Calculated properties

The reaction N-SiHCl2* + H → N-SiCl2* + H2 (hydrogen abstraction by a radical; following N-H* + SiHCl3 → N-SiHCl2* + HCl; the grafted Si is bonded to one NH of the surface) on β-Si3N4(0001) terminated with 6.0 NH2 and 6.0 NH groups per nm² (in-plane supercell area of 1.50 nm²) was studied in HSE06-D3(BJ)//r²SCAN+rVV10 with a ωB97M-V cluster correction (remark: not checked against measurements), where its energy of the separated products relative to the separated reactants equals -0.51 eV, its energy of the adsorbed products relative to the separated reactants, prior to desorption equals -0.56 eV and its desorption energy of the gas-phase product equals 0.05 eV. Within rev-vdW-DF2, CH3CH2I(ads) on I-precovered Ru(0001) with an I areal density of 4.9 × 10^14 cm⁻² (in-plane cell area 1.02 nm²) (remark: this method missed its lab check on clean surfaces) is found to have a binding energy to the surface (negative if bound) of -0.72 eV and a change in adsorption energy relative to the clean surface (positive = weaker binding) of 0.71 eV. a rock-salt SrO supercell with 4 of its 16 Sr atoms replaced by Ba (one SQS realization, zero-stress geometry, s.g. P1) was studied in r²SCAN+rVV10 (remark: not checked against measurements), where its average Ba bond length equals 2.686 Å, its shortest bond distance involving barium equals 2.613 Å, its ECN of Ba equals 6, its greatest distance of any Ba atom from its ideal site equals 0.03 Å, its average Sr bond length equals 2.596 Å and its shortest bond distance involving strontium equals 2.527 Å. Within optB86b-vdW on r²SCAN geometries, Hf migration by the vacancy mechanism in ZrSi2 in Cmcm (on Zr's site, paired with a vacancy of Zr, axes c < a < b) (remark: the same calculation in r2SCAN missed its lab check) is found to have an activation energy of diffusion at a fixed vacancy concentration of 5.23 eV. A C atom (bonded to 3 H and C; 2.5 Å above the adsorbate-free surface's top heavy atom) of intact adsorbed AlEt3 on clean (10-10) surface of AlN (coverage 1.08 × 10¹⁴ cm⁻²) was studied in r²SCAN+rVV10 (remark: partly dissociated, with a bond stretched by over 18%; at best metastable, as a reacted form is lower), where its distance from C to its nearest bonded H neighbour equals 1.09 Å, its max. C-H bond distance equals 1.10 Å and its length of the C–C bond equals 1.54 Å. Within r2SCAN, Ga diffusing by the vacancy mechanism in hexagonal MoP in P-6m2 (substitutional on the Mo site, paired with a Mo vacancy, chemical potentials limited by the elemental phases or spontaneous vacancy formation, competing compounds neglected) (remark: this method missed its lab check; a structure wasn't relaxed in its final electronic state; diffusion in real samples may be far faster) is found to have an activation energy for diffusion including vacancy formation in the molybdenum-rich limit of 5.62 eV and an activation energy for diffusion including vacancy formation in the phosphorus-rich limit of 4.21 eV. Within harmonic transition-state theory on rev-vdW-DF2, the reaction Ru(EtCp)* → Ru(cyclo[C(CH2CH2)CHCHCHCH])* + H* on Al/Ru-terminated RuAl(110) (remark: this method missed its lab check on barriers) is found to have a decadic logarithm of the forward rate coefficient in s⁻¹ at 200 °C of 6.7, a decadic logarithm of the forward rate coefficient in s⁻¹ at 300 °C of 7.7, a decadic logarithm of the forward rate coefficient in s⁻¹ at 400 °C of 8.4 and a log10 of the reverse rate constant in s⁻¹ at 300 °C, per site at unit coverages of 7.7. Within r2SCAN, the V_O–C_O center in ferroelectric orthorhombic HfO2 (charge +3, at a 3-fold site of O and a 4-fold site of O, C1 symmetry, local vibrational mode: the only one, mainly a stretch of O-C) (remark: its lab check passed, but had no case like this) is found to have a harmonic isotope shift ν(¹³C) − ν(¹²C) for substitution of the defect C atom of -27.4 1/cm and a change in harmonic vibrational frequency on ¹⁸O labelling of one ¹⁶O lying 1.41 Å from the C of the defect of -17.5 1/cm. An O atom (bonded to 4 In; 3.63 Å from the defect) at interstitial H (charge +1; as a hydroxyl; nearest metals Zn at 2.4 Å, In at 2.6 Å, Zn at 2.8 Å, In at 2.9 Å and In at 2.9 Å) in amorphous ternary oxide containing indium and zinc in a mole ratio of 2 to 1 was studied in r2SCAN (remark: not checked against measurements; a learned potential made the glass; without the cell's charged background, about 0.2 eV higher per unit of positive charge; with the core hole its sign may differ), where its O 1s XPS binding energy shift (initial-state approximation) referenced to the mean of all O sites in the defect-free film equals -0.18 eV and its initial-state chemical shift of the O 1s XPS binding energy from the same atom's defect-free value equals 0.21 eV. Within HSE06 on r²SCAN geometries, an O atom (bonded to 3 Ga and 1 Zn; to 2 Ga and 1 Zn without the defect; 3.77 Å from the defect) at interstitial H (charge +1; as a hydroxyl; nearest metals Ga at 2.4 Å, Zn at 2.6 Å, In at 3.0 Å, Ga at 3.1 Å and Zn at 3.3 Å) in amorphous In-Ga-Zn oxide (In:Ga:Zn = 1:3:2) (remark: such values missed their lab check; a learned potential made the glass) is found to have a NQCC C_Q for ¹⁷O of 3.04 MHz. Ir_Al in α-Al2O3 in R-3c (charge -3, spin 1/2, about C1 symmetry, nucleus: Al with 3 O at 1.79 to 1.81 Å, 2.34 Å from the atom with the most spin) was studied in DD-PBE0 on HSE06 geometries (remark: this charge is never the stable one; the isotropic part lacks core polarization), where its ²⁷Al isotropic hyperfine coupling constant equals -13.9 MHz and its ²⁷Al dipolar hyperfine coupling b (A_∥ = a_iso + 2b) equals 0.44 MHz. The Ge_C–B_C center in cubic C in Fd-3m (charge 0, spin 1/2, about C3v symmetry, nucleus: Ge with 3 C at 1.78 Å and 1 B at 1.86 Å, part of the defect, 1.86 Å from the atom with the most spin) was studied in DD-PBE0 on HSE06 geometries, where its nuclear quadrupole coupling constant C_Q of ⁷³Ge equals -48.0 MHz and its net unpaired spin inside the atomic Voronoi polyhedron equals 0.182 electrons. The band of the bend of OH bonded to Ga (the lower in wavenumber of 2 such; one mode per cell) at the reacting site before the step O-ZrCl3* + H2O → O-ZrCl2(OH)* + HCl (earlier: ZrCl4 binds at O-H and loses Cl as HCl) on a-InGaZnO4 (6.9 OH/nm²) (in-plane cell area of 1.2 nm²) was studied in rev-vdW-DF2 (remark: not checked against measurements; one small patch, and a learned potential made the glass; other bonds also changed, which the equation doesn't show), where its surface-normal component of the infrared intensity per cell equals 9.1 km/mol. Within ωB97M-V//ωB97X-D3(BJ), gaseous Ti(OMe)4(NHMe2) (name: (dimethylamine)tetramethoxotitanium) (remark: not checked against measurements; DFT may falsely share the charge between the ion's pieces) is found to have an adiabatic IP (cation fragments into a weakly bound complex) of 7.54 eV. Within PBEsol, C_i in zinc-blende GaAs in F-43m (charge-neutral, N↑ − N↓ = 2) (remark: its small supercell probably lowers the symmetry; from a small supercell, whose images affect the defect strongly) is found to have a shortest C–As distance among the neighbors of C and of its initial site of 1.84 Å, a stretching constant k(C–As) for the nearest As among atoms neighboring C or its starting site of 18.6 eV/Å², a shortest C–Ga distance among the neighbors of C and of its initial site of 1.97 Å, a stretching constant k(C–Ga) for the nearest Ga among atoms neighboring C or its starting site of 11.2 eV/Å², an interatomic distance from C to its 2nd nearest Ga among the neighbours of C and of its original site of 1.98 Å and a longitudinal force constant between C and the 2nd nearest of the Ga atoms neighboring it or its starting site of 10.3 eV/Å². Within transition-state theory on HSE06//r²SCAN+rVV10 with r²SCAN+rVV10's prefactor, an isolated O atom adsorbed on the bare (101) facet of anatase TiO2 (remark: the same calculation in r2SCAN+rVV10 missed its lab check on barriers) is found to have a per-path rate constant for hopping in the direction with the second-lowest barrier at 25 °C of 8.6e-17 s⁻¹, a per-path rate constant for hopping in the direction with the second-lowest barrier at 100 °C of 6.3e-11 s⁻¹, a per-path rate constant for hopping in the direction with the second-lowest barrier at 250 °C of 0.00031 s⁻¹ and a per-path rate constant for hopping in the direction with the second-lowest barrier at 400 °C of 1.6 s⁻¹. Within r2SCAN, an In atom (bonded to 6 O; 3.53 Å from the defect) at an O vacancy with one H 2.1 Å away (charge -1; as H on metal; the missing O was bonded to 2 Ga and 1 Zn; the metals nearest to the vacant site are Ga at 1.4 Å, Ga at 1.4 Å, Zn at 2.1 Å, In at 3.1 Å and Zn at 3.1 Å) in amorphous phase of In-Ga-Zn-O with 1:1:2 cation stoichiometry (remark: not checked against measurements; a learned potential made the glass; metals trap two of the electrons, and in HSE06 such forms are almost never as stable as charge +1; without the cell's charged background, about 0.2 eV higher per unit of positive charge; with the core hole its sign may differ) is found to have an In 1s XPS binding energy shift (initial-state approximation) referenced to the mean of all In sites in the defect-free film of -0.28 eV and an initial-state chemical shift of the In 1s XPS binding energy from the same atom's defect-free value of -0.01 eV. gaseous Nb(CF3)Cl4 (name: tetrachloro(trifluoromethyl)niobium) was studied in ωB97X-D3(BJ), where its maximum Cl–Nb–Cl valence angle equals 162 degrees. A Zn atom (bonded to 4 O; to 5 O without the defect; 3.37 Å from the defect) at an O vacancy (charge +2; the missing O was bonded to 2 In, 1 Ga and 1 Zn; nearest metals Ga at 1.6 Å, Zn at 2.1 Å, In at 2.6 Å, In at 2.8 Å and Zn at 3.4 Å) in amorphous phase of In-Ga-Zn-O with 2:1:2 cation stoichiometry was studied in HSE06 on r²SCAN geometries (remark: such values missed their lab check; a learned potential made the glass), where its ⁶⁷Zn C_Q equals 29.0 MHz. In adatom on freestanding monolayer 1T-SnSe2 was studied in HSE06 (remark: a shallow level, mostly set by the cell's size; depends on the cell's size; such values missed their lab check), where its transition level ε(+1/0) measured from the VBM equals 1.14 eV, its transition level ε(+1/0) measured down from the CBM equals 0.38 eV and its absolute (+1/0) transition level (vacuum level = 0) equals -5.44 eV. An O atom (bonded to 3 Ga; 3.93 Å from the defect) at an O vacancy (charge 0; the missing O was bonded to 3 Ga; nearest metals Ga at 1.5 Å, Ga at 1.6 Å, Ga at 2.1 Å, Ga at 3.6 Å and Ga at 3.7 Å) in amorphous Ga-Zn oxide (Ga:Zn = 5:1) was studied in LAK on r²SCAN geometries (remark: such values missed their lab check; a learned potential made the glass; the sign means little, as η is near 1), where its NQCC C_Q for ¹⁷O equals -4.14 MHz. Hf migration along the Σ5 (310)[001] symmetric tilt grain boundary in fcc Rh was studied in RPBE (remark: the same calculation in r2SCAN missed its lab check; may depend on the cell's width), where its Hf interstitial(cy) migration barrier along [1-30] equals 1.53 eV. Within r²SCAN with half a core hole, an O atom (neighbours Ga at 1.86 Å (which has 4 O), Ga at 1.92 Å (5 O), Ga at 1.98 Å (6 O)) in amorphous Ga2O3 (defect-free, melt-quenched sample 8, broadened by 1 eV, energy scale aligned to the experimental peak of ZnO) (remark: not checked against measurements; a learned potential made the glass) is found to have an O K-edge absorption cross section at the 1st of 2 peaks of 1.31 Mb and an O K-edge XAS peak cross-section (peak 2 of 2) of 1.12 Mb. Interstitial H (charge +1; 4.7 Å into the amorphous Si3N4 from the interface at the N face (000-1) of Al0.25Ga0.75N; nearest its centre are H at 0.0 Å, N at 1.0 Å and N at 1.9 Å) in a stack of Si3N4/Al0.25Ga0.75N structure with polar interfaces was studied in PBEsol on HSE06 geometries (remark: atoms' shifts narrowly missed their lab check; one small model of the interface), where its defect-induced initial-state N 1s CLS of a single atom at 1.0 Å from the centre of the defect equals 0.22 eV, its defect-induced initial-state N 1s CLS of a single atom at 1.9 Å from the centre of the defect equals 1.27 eV, its defect-induced initial-state N 1s CLS of a single atom at 2.3 Å from the centre of the defect equals 0.37 eV, its defect-induced initial-state Si 2p CLS of a single atom at 2.3 Å from the centre of the defect equals 1.05 eV, its initial-state Si 2p core-level shift (CLS) in binding energy due to the defect for a single atom at 2.4 Å from its centre (lower in value of 2 inequivalent sites there) equals -0.14 eV and its initial-state contribution to the defect-induced Si 2p binding-energy shift ΔE_B of an individual atom 2.4 Å from the defect center (algebraically higher of 2 distinct shifts at that distance) equals 0.45 eV.